Simulation summary

Task: estimate the r²SCAN result for NaCl-type ScAs.
Answer: lowest principal value of ρe-ph at 300 K from r2SCAN with any correction for spin-orbit interaction 18.31 μΩ·cm and ρph(300 K) × density 88.7 μΩ cm g/cm³

Task: estimate the r²SCAN result for Pr3PS2 (Immm).
Answer: lowest principal value of ρe-ph at 300 K from r2SCAN with any correction for spin-orbit interaction 17.09 μΩ·cm

Task: estimate the r²SCAN result for the titanium zinc oxide Ti3ZnO (Cmcm).
Answer: lowest principal value of ρe-ph at 300 K from r2SCAN with any correction for spin-orbit interaction 22.76 μΩ·cm

Task: estimate the r²SCAN result for LaIn3 (Pm-3m) (spin-orbit: if heavy).
Answer: lowest principal value of ρe-ph at 300 K from r2SCAN with any correction for spin-orbit interaction 18.19 μΩ·cm, ratio of worst-direction to best-direction resistivity in r2SCAN, after any SOC correction 1.00, ρph(77 K) from Ziman's formula (r2SCAN, with any SOC correction) 3.87 μΩ·cm, r2SCAN phonon-limited temperature coefficient of resistivity α at 300 K with any correction for spin-orbit coupling 0.343 % per K, electron Drude lifetime τD at T = 300 K from r2SCAN, with spin–orbit correction if any 7.6 fs and plasma frequency (r2SCAN, with any SOC correction) 5.95 eV

Task: estimate the r²SCAN result for the zirconium niobium germanide Zr2NbGe2 (P4/mbm).
Answer: lowest principal value of ρe-ph at 300 K from r2SCAN with any correction for spin-orbit interaction 17.62 μΩ·cm

Q: What does r²SCAN give for cubic perovskite BaNbO3?
A: The lowest principal value of ρe-ph at 300 K from r2SCAN with any correction for spin-orbit interaction is 9.94 μΩ·cm.

Task: estimate the r²SCAN result for the cadmium indium oxide Cd3InO4 (I-42m).
Answer: lowest principal value of ρe-ph at 300 K from r2SCAN with any correction for spin-orbit interaction 17.33 μΩ·cm

Q: What does r²SCAN give for Y3AsSe2 (C2/m) (spin-orbit: if heavy)?
A: The lowest principal value of ρe-ph at 300 K from r2SCAN with any correction for spin-orbit interaction is 21.95 μΩ·cm, the ratio of worst-direction to best-direction resistivity in r2SCAN, after any SOC correction is 1.20, the ρph(77 K) from Ziman's formula (r2SCAN, with any SOC correction) is 3.98 μΩ·cm, the r2SCAN phonon-limited temperature coefficient of resistivity α at 300 K with any correction for spin-orbit coupling is 0.356 % per K, the electron Drude lifetime τD at T = 300 K from r2SCAN, with spin–orbit correction if any is 9.5 fs and the plasma frequency (r2SCAN, with any SOC correction) is 4.66 eV.

Task: estimate the r²SCAN result for Li4Pd3Cu2 (P-1).
Answer: lowest principal value of ρe-ph at 300 K from r2SCAN with any correction for spin-orbit interaction 6.55 μΩ·cm

Q: What does r²SCAN give for the zirconium copper germanide ZrCuGe2 (P4/nmm)?
A: The lowest principal value of ρe-ph at 300 K from r2SCAN with any correction for spin-orbit interaction is 19.75 μΩ·cm.

Q: What does r²SCAN give for the titanium germanide Ti2Ge (P-62m)?
A: The lowest principal value of ρe-ph at 300 K from r2SCAN with any correction for spin-orbit interaction is 16.18 μΩ·cm.

Task: estimate the r²SCAN result for BaZn3Al2 (Cmcm).
Answer: lowest principal value of ρe-ph at 300 K from r2SCAN with any correction for spin-orbit interaction 27.77 μΩ·cm

Task: estimate the r²SCAN result for Y3RuCu2 intermetallic (P-3m1) (spin-orbit: if heavy).
Answer: lowest principal value of ρe-ph at 300 K from r2SCAN with any correction for spin-orbit interaction 16.55 μΩ·cm, ratio of worst-direction to best-direction resistivity in r2SCAN, after any SOC correction 1.16, phonon-limited electrical resistivity at 77 K from the Ziman formula 3.45 μΩ·cm, r2SCAN phonon-limited temperature coefficient of resistivity α at 300 K with any correction for spin-orbit coupling 0.349 % per K, electron Drude lifetime τD at T = 300 K from r2SCAN, with spin–orbit correction if any 10.9 fs and plasma frequency (r2SCAN, with any SOC correction) 4.97 eV

Task: estimate the r²SCAN result for MoN (P63/mmc).
Answer: lowest principal value of ρe-ph at 300 K from r2SCAN with any correction for spin-orbit interaction 14.03 μΩ·cm

Task: estimate the r²SCAN result for Sc5CCl8 (C2/m).
Answer: lowest principal value of ρe-ph at 300 K from r2SCAN with any correction for spin-orbit interaction 34.27 μΩ·cm

Task: estimate the r²SCAN result for the calcium lanthanum nitride CaLaN4 (C2).
Answer: lowest principal value of ρe-ph at 300 K from r2SCAN with any correction for spin-orbit interaction 16.66 μΩ·cm

Q: What does r²SCAN give for KNa8Ag4 intermetallic (I4/mmm)?
A: The lowest principal value of ρe-ph at 300 K from r2SCAN with any correction for spin-orbit interaction is 4.65 μΩ·cm.

Task: estimate the r²SCAN result for LaCdAl (C2/m).
Answer: lowest principal value of ρe-ph at 300 K from r2SCAN with any correction for spin-orbit interaction 44.37 μΩ·cm

Task: estimate the r²SCAN result for the zirconium nitride Zr6N5 (C2/m).
Answer: lowest principal value of ρe-ph at 300 K from r2SCAN with any correction for spin-orbit interaction 38.23 μΩ·cm

Task: estimate the r²SCAN result for the calcium nickel silicide CaNi5Si2 (I4/mmm) (spin-orbit: if heavy).
Answer: lowest principal value of ρe-ph at 300 K from r2SCAN with any correction for spin-orbit interaction 10.55 μΩ·cm, ratio of worst-direction to best-direction resistivity in r2SCAN, after any SOC correction 1.48, ρph(77 K) from Ziman's formula (r2SCAN, with any SOC correction) 1.76 μΩ·cm, r2SCAN phonon-limited temperature coefficient of resistivity α at 300 K with any correction for spin-orbit coupling 0.372 % per K, electron Drude lifetime τD at T = 300 K from r2SCAN, with spin–orbit correction if any 27.4 fs and r2SCAN plasma frequency 3.89 eV

Q: What does r²SCAN give for Ru4Rh5 intermetallic (I4/mmm)?
A: The lowest principal value of ρe-ph at 300 K from r2SCAN with any correction for spin-orbit interaction is 11.98 μΩ·cm.

Q: What does r²SCAN give for TiNbTc2 (Fm-3m)?
A: The lowest principal value of ρe-ph at 300 K from r2SCAN with any correction for spin-orbit interaction is 10.10 μΩ·cm.

Q: What does r²SCAN give for Zr2Mo2C3 (C2/m)?
A: The lowest principal value of ρe-ph at 300 K from r2SCAN with any correction for spin-orbit interaction is 26.01 μΩ·cm.

Q: What does r²SCAN give for LiTiPd6 (Fm-3m) (spin-orbit: if heavy)?
A: The lowest principal value of ρe-ph at 300 K from r2SCAN with any correction for spin-orbit interaction is 22.41 μΩ·cm, the ratio of worst-direction to best-direction resistivity in r2SCAN, after any SOC correction is 1.00, the phonon-limited electrical resistivity at 77 K from the Ziman formula is 4.20 μΩ·cm, the r2SCAN phonon-limited temperature coefficient of resistivity α at 300 K with any correction for spin-orbit coupling is 0.351 % per K, the electron Drude lifetime τD at T = 300 K from r2SCAN, with spin–orbit correction if any is 9.7 fs and the plasma frequency (r2SCAN, with any SOC correction) is 4.73 eV.

Task: estimate the r²SCAN result for PrPd4Ag (F-43m).
Answer: lowest principal value of ρe-ph at 300 K from r2SCAN with any correction for spin-orbit interaction 26.18 μΩ·cm

Task: estimate the r²SCAN result for SmPd2Ga2 intermetallic (I4/mmm).
Answer: lowest principal value of ρe-ph at 300 K from r2SCAN with any correction for spin-orbit interaction 23.01 μΩ·cm

When TiSi2 (Fddd) is measured, the plasma energy is 4.2 eV (optical).
Task: estimate the r²SCAN result for C54 TiSi2 (Fddd) (spin-orbit: if heavy).
Answer: lowest principal value of ρe-ph at 300 K from r2SCAN with any correction for spin-orbit interaction 10.32 μΩ·cm, ratio of worst-direction to best-direction resistivity in r2SCAN, after any SOC correction 1.13, ρph(77 K) from Ziman's formula (r2SCAN, with any SOC correction) 0.73 μΩ·cm, r2SCAN phonon-limited temperature coefficient of resistivity α at 300 K with any correction for spin-orbit coupling 0.424 % per K, Drude scattering time τ at 300 K 15.5 fs and r2SCAN plasma frequency 5.32 eV

Q: What does r²SCAN give for Cs2AgCd (R3m)?
A: The lowest principal value of ρe-ph at 300 K from r2SCAN with any correction for spin-orbit interaction is 25.83 μΩ·cm.

Task: estimate the r²SCAN result for LaB2C2 (P4/mbm).
Answer: lowest principal value of ρe-ph at 300 K from r2SCAN with any correction for spin-orbit interaction 11.85 μΩ·cm

Q: What does r²SCAN give for Sc3AsSe2 (Immm)?
A: The lowest principal value of ρe-ph at 300 K from r2SCAN with any correction for spin-orbit interaction is 20.61 μΩ·cm.

Task: estimate the r²SCAN result for the strontium niobium oxide SrNb7O9 (P4/mmm).
Answer: lowest principal value of ρe-ph at 300 K from r2SCAN with any correction for spin-orbit interaction 31.70 μΩ·cm

Q: What does r²SCAN give for Ti2Nb5 (C2/m) (spin-orbit: if heavy)?
A: The lowest principal value of ρe-ph at 300 K from r2SCAN with any correction for spin-orbit interaction is 55.43 μΩ·cm, the ratio of worst-direction to best-direction resistivity in r2SCAN, after any SOC correction is 1.27, the phonon-limited electrical resistivity at 77 K from the Ziman formula is 10.87 μΩ·cm, the r2SCAN phonon-limited temperature coefficient of resistivity α at 300 K with any correction for spin-orbit coupling is 0.356 % per K, the electron Drude lifetime τD at T = 300 K from r2SCAN, with spin–orbit correction if any is 2.7 fs and the plasma frequency (r2SCAN, with any SOC correction) is 5.30 eV.